r2SCAN+rVV10 predicts that atomic Cl adsorbed on a free sheet of graphene (coverage of 0.77 × 10¹⁴ cm⁻²) has an energy cost of deforming the surface to its adsorbed geometry of 0.00 eV, an interaction energy between the distorted adsorbate and distorted surface of -0.84 eV, a nonlocal vdW term of the adsorption energy of -0.09 eV and a change in zero-point energy upon adsorption of 0.01 eV.

r2SCAN+rVV10 gives a surface Si atom (bonded to 3 Si, and to C of the adsorbate; 0.3 Å below the adsorbate-free surface's top heavy atom) beside reacted BMe3 (split into C2H6B (on Si) and CH3 (on Si)) on clean Si(100)-p(2×2) surface with asymmetric dimers (coverage 0.85 × 10¹⁴ cm⁻²) (remark: other products may be lower) a minimum Si–Si bond length of 2.36 Å, a Si-Si bond length (max) of 2.43 Å and a Si–C bond length to the adsorbate of 1.89 Å.

ωB97M(2)//PBE0-D3(BJ) predicts that the gas-phase reaction Ru(MeCp)(dmpd) + H2 → Ru(dmpd)H + MeCpH (dmpd: 2,4-dimethylpentadienyl) (remark: not checked against measurements) has an enthalpy of reaction at 298 K of 331.4 kJ mol⁻¹.

r2SCAN+rVV10 predicts that the reaction 1/2 Br2(g) → Br(surface) on Cu(100) surface carrying 15.8 adsorbed bromine atoms per nm², with no termination before adsorption (periodic surface cell, 1.01 nm² in area) (remark: this method missed its lab check; a rebuilt layer, which a real surface needn't reach) has a mean reaction energy between zero coverage and this coverage of -1.40 eV and a mean ΔE_rxn from 11.8 nm⁻² up to this coverage of -0.76 eV.

harmonic transition-state theory on r2SCAN+rVV10//rev-vdW-DF2 predicts that the reaction Al(CH2CHCH2)(N(CH3)2)2* → Al(CH2CHCH2)(N(CH3)2)* + N(CH3)2* on Al/Co-terminated CoAl(110) (remark: the same calculation in rev-vdW-DF2 missed its lab check on barriers; the slab's lower magnetic state isn't used) has a log10 of the reverse rate coefficient in s⁻¹ per surface site at 300 °C, for unit coverages of the reacting species of 9.9 and a log10 of the probability of reaction per surface impingement from the gas at 300 °C of 0.0.

HSE06 on r2SCAN+rVV10 geometries predicts that layered hexagonal GaN with buckling suppressed by constraint (epitaxial constraint: wurtzite-phase (0001), biaxial strain 0%) (remark: this method missed its lab check) has a theoretical bandgap energy of 3.3 eV.

HSE06 predicts that the oxygen vacancy near the interface of nitridation-treated SiO2 on the polar surfaces of 4H-SiC (d = 5.5 Å into a-SiO2 from interface #1, 4H-SiC(0001) (Si face)/SiO2 (nitrided), site CN = 2 (Si)) (remark: one site in one model; shallow levels aren't counted) has a favoured charge state with the Fermi energy at the 4H-SiC VBM of 2 e and a stable defect charge in the n-type limit (E_F = E_CBM) of 4H-SiC of 0.00 e.

r2SCAN + Boltzmann transport predicts that LuPdIn [P-62m] (remark: this method missed its lab check; the phonons aren't converged) has a ρ_a(373 K), phonon-limited of 69.5 micro-ohm cm, a ρ_c(373 K), phonon-limited of 32.0 micro-ohm cm and a direction-averaged phonon-limited resistivity at 373 K of 50.0 micro-ohm cm.

rev-vdW-DF2//r2SCAN+rVV10 gives the reaction Hf(NMe2)4 → Hf(NMe2)3* + NMe2* (Hf(NMe2)4 = tetrakis(dimethylamido)hafnium) at a full inhibitor layer of acetylacetone (enol) (bound by Hacac → C5H7O2* + ½ H2; 2.7 per nm²) on bare W(110) (1.48 nm² cell) (remark: not checked against measurements; the inhibitors move aside, over an unknown barrier) a ΔE_rxn (separated reactants → adsorbed products) of 0.11 eV.

LDA gives a 180°-twisted (antiparallel) PtSe2 bilayer whose stacking slides from AbC AcB to AbC BaC (ε_xx = ε_yy = +2%, atomic planes listed from the bottom, A/B/C for anions and a/b/c for cations) (remark: not checked against measurements) a 2D stiffness coefficient C11 of a single layer of 72.3 N/m and a 2D stiffness coefficient C12 of a single layer of 16.1 N/m.

r2SCAN predicts that a Ga atom (bonded to 4 O; 3.75 Å from the defect) at interstitial H (charge -1; as a hydroxyl; nearest metals Zn at 2.4 Å, Zn at 2.5 Å, Zn at 2.6 Å, In at 2.8 Å and Zn at 3.1 Å) in amorphous oxide with a metal composition of In:Ga:Zn = 1:1:2 (remark: not checked against measurements; a learned potential made the glass; it may ionize in a larger cell; metals trap two of the electrons, and in HSE06 such forms are almost never as stable as charge +1; without the cell's charged background, about 0.2 eV higher per unit of positive charge; with the core hole its sign may differ) has an initial-state contribution to the Ga 1s binding energy shift from the average over Ga atoms in the defect-free film of 0.35 eV and a Ga 1s binding energy shift without final-state effects, relative to the same atom in the absence of the defect of -0.03 eV.

HISS gives oxygen vacancy (V_O) in amorphous indium gallium zinc oxide with In:Ga:Zn = 10:1:1 (remark: a learned potential made the glass; not checked against measurements) a σ_sites of the minimum single-hop vacancy hopping barrier, q = +2 of 0.31 eV.

a collision-limit estimate on PBE0-D3(BJ) gives the gas-phase reaction GaMe2(StBu) → GaMe2 + StBu (remark: not checked against measurements) a log10(k∞,max/s⁻¹) at 200 °C of -18.8, a log10(k∞,max/s⁻¹) at 300 °C of -12.1 and a log10(k∞,max/s⁻¹) at 400 °C of -7.5.

rev-vdW-DF2 predicts that a single Ti-for-Mo substitution 4.6 Å deep in the Si-terminated (10-11) slab of hexagonal MoSi2 has a height h of Ti above the top atoms of the bare surface of -4.54 Å, a Ti offset from the lattice site of 0.03 Å, a Ti–Si nearest-neighbour distance of 2.53 Å, a Bader charge on Ti of 1.10 e and a max. host atom displacement of 0.05 Å.

HSE06 on r2SCAN+rVV10 geometries predicts that w-Al0.67Sc0.33N with 8.33% P on the anion sublattice (cell relaxed to zero stress, single Al32Sc16P4N44 SQS, lowest-energy polarization inversion path found with no imposed uniformity, 48 f.u.) (remark: not checked against measurements) has a barrier height for polarization switching of 54.3 meV per formula unit.

ωB97M-V/SMD//B3LYP-D4 gives the first transition state in the aqueous cleavage of the Si-C bond of Si(CH3)3-CH3 (a cluster model of a low-k organosilicate) by HF (3 further explicit waters, etchant at 1 mol/L, direct path with no adduct; at this point: H transfer) a Si-C Wiberg bond order (bond to the leaving group) of 0.45, an intrinsic atomic orbital partial charge on the central silicon atom of 1.50 e and a charge of the departing C atom in the intrinsic atomic orbital basis of -0.85 e.

ωB97X-D3(BJ) gives the gas-phase reaction Hf(CH3O)3Cp + HOSiH2OSiH2OH → Hf(OSiH2OSiH2OH)(CH3O)2Cp + CH3OH (second reactant: a molecular model of a pair of neighbouring silanols; surface modeled: silica) a H-O Mayer bond order (longer reacting bond in the second reactant) of 0.93.

a collision-limit estimate on ωB97M-V//PBE0-D3(BJ) gives the gas-phase reaction InH2(nPr) → InH2 + nPr (remark: not checked against measurements) a log10(k∞,max/s⁻¹) at 200 °C of -9.5, a log10(k∞,max/s⁻¹) at 300 °C of -4.6 and a log10(k∞,max/s⁻¹) at 400 °C of -1.2.

rev-vdW-DF2//r2SCAN+rVV10 gives the reaction OH(surface) + HF(g) → F(surface) + H2O(g) on hydroxylated wurtzite ZnO(0001), with 5.6 bridging OH per nm², after replacing 0.9 OH per nm² by F (1.08 nm² cell) (remark: not checked against measurements; the polar slab has an unscreened field) a mean reaction energy between zero coverage and this coverage of -0.38 eV.

ωB97M-V/SMD//B3LYP-D4 with no outer waters predicts that the aqueous conversion of [Cu(OH)3(H2O)]⁻ (square planar, doublet) to [Cu(OH)3]⁻ (T-shaped, doublet) (balanced with H2O(l)) (remark: not checked against measurements) has a standard ΔG at 25 °C of 1.7 kJ mol⁻¹.

PBEsol on r2SCAN+rVV10 geometries gives a shorted capacitor of polar (Pca21) Hf0.5Zr0.5O2 (001) between W(110) electrodes (8 cation planes thick, ordered alloy, bcc W strained to fit the film, abrupt single-domain model, polarization counted from cubic fluorite, with 1 O added for each outermost cation at its top interface, polarized toward the top interface) (remark: not checked against measurements) a ΔΦ_Bn (top interface, vs. stoichiometric interface) of -0.41 eV.

HSE06+D3(BJ)//r2SCAN+rVV10 gives a 2-atom W cluster on monolayer MoS2 (lowest form found, unreacted with the surface) (remark: the same calculation in r2SCAN+rVV10 missed its lab check; rests on an intact structure that is metastable against reacting with the surface) a binding energy per atom relative to isolated adatoms (positive = bound) of 1.32 eV, an E_detach (one atom to an isolated adatom) of 2.65 eV and an E_b = (E_slab + n E_atom − E_cluster/slab)/n of 3.38 eV.

ωB97M-V//ωB97X-D3(BJ) predicts that the reaction Ir(CO)(N2)⁺(g) → Ir(N2)(g) + CO⁺(g) (remark: not checked against measurements) has a dissociation energy at 0 K of 8.82 eV.

r2SCAN gives an intact O2 molecule in the interstitial space of amorphous In–Ga–Zn oxide (In/Ga/Zn = 4/2/3) (at a site beside a void where it rests at charge -1 as a superoxide ion, with O bonded to Zn at 2.10 Å, Zn at 2.17 Å, and O bonded to Zn at 2.05 Å, Zn at 2.48 Å, Fermi level at the conduction band minimum, against O2 gas) (remark: a learned potential made the glass; not checked against measurements, and a related check on crystals missed; without dispersion; one site in one model; in a larger cell the conduction band may take its electrons) a formation energy in charge state -2 of 0.32 eV.

DD-RSH-CAM predicts that an interstitial arsenic atom in α-quartz GeO2 [P3_121] (remark: a lower state may be missing; the host's gap may be too wide; this method missed its lab check) has a (3+/+) transition level above the valence band of 4.49 eV, a (3+/+) transition level below the conduction band of 4.18 eV, a (+/−) transition level above the valence band of 5.99 eV and a (+/−) transition level below the conduction band of 2.67 eV.

scalar-relativistic r2SCAN predicts that an isolated system of one neutral aluminum atom and one neutral tin atom (head-on impact, CM-frame energies, lowest electronic state obtained) (remark: not checked against measurements) has a minimum approach distance at an energy of 1000 eV of 0.536 Å.

PBEsol ΔSCF on r2SCAN+rVV10 geometries gives an N atom (in C6H18HfN3; bonded to 2 C and Hf; one of 3 alike) of the adsorbed product of the step Si-H* + Hf(NMe2)4 → Si-Hf(NMe2)3* + HNMe2 on Si0.5Ge0.5(100)-(2×1), with one H on each dimer atom (coverage 0.82 per nm²) (remark: not checked against measurements; one random arrangement of the alloy; the product may have lower forms) a N 1s core-electron binding energy shift (ΔCEBE) relative to N coordinated by 2 C and one Hf in the free TDMAH molecule of -0.14 eV.

r2SCAN+rVV10 predicts that a loss peak (mostly the antisymmetric C-H stretch of CH3 bonded to N) in the infrared difference spectrum (after less before, reacting groups only, field normal to the surface, 20 cm-1 line width) of the step NMe2* + H* → HNMe2 (earlier: HNMe2 dissociates at a bond to H) on clean Ru(0001) (computational cell 1.0 nm² in area) (remark: such values missed their lab check in r2SCAN+rVV10; the product may have lower forms) has a ν̃_harm of 3036 1/cm.

harmonic transition-state theory on RPBE//rev-vdW-DF2 predicts that IrAl(110), Al/Ir-terminated: C2H2* → 2 CH* has a 200 °C forward rate constant, log10(k/s⁻¹) of -7.7, a 300 °C forward rate constant, log10(k/s⁻¹) of -4.1, a 400 °C forward rate constant, log10(k/s⁻¹) of -1.5, a log10 of the reverse rate coefficient in s⁻¹ per surface site at 300 °C, for unit coverages of the reacting species of 3.4 and a log10 of the probability of reaction per surface impingement from the gas at 300 °C of -3.5.

HISS predicts that defect complex of Sn_Ga and H near the interface of amorphous Al2O3 on amorphous InGaZnO4 (z = 0.6 Å into amorphous InGaZnO4, with z = 0 at interface 1) (remark: one site in one model; a metastable level in HSE06; includes a wider rearrangement of the stack; the same calculation in HSE06 missed its lab check) has a thermodynamic transition level ε(+1/0) relative to the valence band maximum of amorphous InGaZnO4 of 2.16 eV.

scalar-relativistic r2SCAN gives an isolated system of one neutral helium atom and one neutral ruthenium atom (lowest electronic state found, unrestricted calculation) a number of excess majority-spin electrons at a distance of 0.07 Å of 0.00, a number of excess majority-spin electrons at a distance of 0.1 Å of 0.00, a number of excess majority-spin electrons at a distance of 0.125 Å of 2, a number of excess majority-spin electrons at a distance of 0.15 Å of 2, a number of excess majority-spin electrons at a distance of 0.25 Å of 2 and a number of excess majority-spin electrons at a distance of 0.3 Å of 2.

r2SCAN predicts that a Zn atom (bonded to 4 O; 3.53 Å from the defect) at an O vacancy holding one H (charge +1; as H on metal; the missing O was bonded to 1 In, 1 Ga and 1 Zn; nearest metals Ga at 1.8 Å, In at 2.3 Å, Zn at 2.6 Å, Ga at 3.3 Å and Zn at 3.5 Å) in amorphous oxide with a metal composition of In:Ga:Zn = 2:1:1 (remark: not checked against measurements; a learned potential made the glass; without the cell's charged background, about 0.2 eV higher per unit of positive charge; with the core hole its sign may differ) has an initial-state contribution to the Zn 1s binding energy shift from the average over Zn atoms in the defect-free film of 0.00 eV and a Zn 1s binding energy shift without final-state effects, relative to the same atom in the absence of the defect of 0.11 eV.